Simulation summary

PBE0-D3(BJ) predicts that gaseous Co(iPr-amd)2 (iPr-amd: N,N'-diisopropylacetamidinate) has a shortest Co-N coordination bond length, central Co to ligand N of 2.011 Å, a d_max(Co-N), central Co to ligand N of 2.016 Å, an IAO partial charge of the central Co atom of 1.19 e and a Bader charge on the central Co of 1.22 e.